| compound | space group | theory | result |
|---|---|---|---|
| IrSr3 | R-3 | r2SCAN+rVV10 | crystal density 4.47 g cm⁻³; atomization energy per atom 3.43 eV atom⁻¹; Fermi-level density of states 0.61 per eV per atom |
| Hf4N5 | I4/m | DFT (r2SCAN) | crystal density 11.53 g cm⁻³; formation energy with respect to competing phases 32 meV atom⁻¹; atomization energy per atom 7.34 eV atom⁻¹; Fermi-level density of states 0.16 per eV per atom |